Computed values

## cadmium carbodiimide (CdCN2) in R-3m
r²SCAN results
electron band mass: 0.66 m_0